| Formula | Symmetry | Case | Theory | Result |
|---|---|---|---|---|
| VTaNb$_2$N$_4$ | R$\bar{3}$m | - | PBEsol | electronic DOS in a window of about ±0.2 eV centered on the Fermi energy 0.581 states/eV per atom |
| TaTi$_2$PdSi$_4$ | Pmmm | 20 GPa | PBEsol | electronic DOS in a window of about ±0.2 eV centered on the Fermi energy 0.597 states/eV per atom |
| CaCuP | P63/mmc | -3% uniaxial strain along [0001] | PBEsol | electronic DOS in a window of about ±0.2 eV centered on the Fermi energy 0.130 states/eV per atom; elastic strain energy 4.505 meV/atom; stress along the uniaxial loading direction (positive for tension) -2.729 GPa |
| δ1-MoN | - | - | optB88-vdW | electronic DOS in a window of about ±0.2 eV centered on the Fermi energy 0.577 states/eV per atom; ⟨v$_F$⟩ 5.983 10⁵ m/s |